| Formula | Space group | System | Theory | Result |
|---|---|---|---|---|
| trigonal Te | P3121 | (0001) surface, 9.9 Å film | GGA-PBE | ⟨d_NN⟩ 2.833 Å; slab thickness d between the centres of the outermost atoms 7.144 Å |
| CuPt-ordered InGaAs2 | R3m | (11-20) surface, 8.3 Å film | r2SCAN meta-GGA | ⟨d_NN⟩ 2.487 Å; slab thickness d between the centres of the outermost atoms 7.068 Å; minimum distance between any two atoms 2.429 Å |
| SnGeSTe | R3m | (11-20) surface, 4.2 Å film | GGA-PBEsol | ⟨d_NN⟩ 2.559 Å; slab thickness d between the centres of the outermost atoms 2.034 Å; minimum distance between any two atoms 2.412 Å |
| monoclinic ordered Sn0.5Ge0.5Se | #11 | two-dimensional crystal, 2 layers | rev-vdW-DF2 | ⟨d_NN⟩ 2.633 Å; thickness between the outermost atoms 8.417 Å; average layer spacing d_avg 5.748 Å |